| formula | space group | case | experiment | functional | remark | computed band gap [eV] |
|---|---|---|---|---|---|---|
| tetragonal Na2CdSiSe4 | I-42m, no. 121 | - | - | PBE0 | - | 2.76 |
| K2Na2PoS | P4/nmm | - | - | PBEsol | - | 1.34 |
| tetragonal Fr2NiH4 | I4/mmm, no. 139 | under 3 GPa | - | DD-RSH-CAM | - | 4.50 |
| rhombohedral ZnHfO3 | R-3c, no. 167 | - | - | TASK | - | 5.23 |
| cubic TiMnRhGe | F-43m, no. 216 | - | - | BEEF-vdW | - | 0.22 |
| orthorhombic Bi2S3 | - | under 4 GPa | Bi2S3 (Pnma) at ambient pressure: band gap 1.3 eV (298 K) | r²SCAN+rVV10 | - | 1.34 |
| monoclinic YSc2Ga3N6 | Cm, no. 8 | with the lattice vectors of YSc2In3N6 | - | PBEsol | doubtful: a control may not isolate what it is meant to, or may not be quite as described | 1.00 |
| rhombohedral NiAg2Mn2O6 | R-3, no. 148 | - | - | HSE06 | not the ground state | 2.48 |
| orthorhombic Mn3C4 | Immm, no. 71 | with the lattice vectors of Mn3B4 | - | PBEsol+DMFT | - | 0.00 |
| InAl3BSb5 | R3m | - | - | r2SCAN | - | 0.00 |
| triclinic CdGaAlSe2TeS | P1, no. 1 | - | - | GW (G₀W₀@r²SCAN) | - | 2.72 |
| WSnS2Se2 | R3m | at 1.5 GPa | - | LDA | - | 0.00 |
| monoclinic Ba2Au2Zn | C2/m, no. 12 | -0.8% equibiaxial strain in (001) | - | HSE06 | - | 0.00 |
| cubic ZrPt3 | Pm-3m, no. 221 | with the lattice vectors of LaPt3 | - | HSE06 | - | 0.00 |
| rhombohedral Cd3Hg4S3Se4 | R3m, no. 160 | - | - | HSE06 | - | 0.00 |
| GaAl3SbPAs2 | Imm2 | Imm2 order with 100% unlike pairs | - | DD-r²SCANH | - | 1.37 |